- NiCoZr2Sb2 (Fdd2), Co-site Pt (PtCo), 1 in every 4 substituted: r2SCAN lattice parameter along the a axis 8.679 angstrom, unit cell dimension b 8.674 angstrom, unit-cell parameter c 12.27 angstrom, average nearest-neighbor distance at the 8-coordinate dopant site 2.743 angstrom, per-atom volume change ΔV/V0 2.291 %